Calculated properties

crystal & system & method & remark & ⟨d$_{bond}$⟩ in cation layer 1 from the surface (both faces averaged) [angstrom] & ⟨d$_{bond}$⟩ in cation layer 2 from the surface (both faces averaged) [angstrom] & ⟨d$_{bond}$⟩ in cation layer 3 from the surface (both faces averaged) [angstrom] \\
\hline
a free-standing (100) film of 6 cation layers cut from antipolar orthorhombic (Pbca) Hf0.5Zr0.5O2 & indexed on a 10.0 × 5.2 × 5.1 Å cell, Hf and Zr in alternate planes, with 3 H2O taken up on each face per 27 Å² cell & r²SCAN+rVV10 & not checked against measurements & 2.134 & 2.141 & 2.141 \\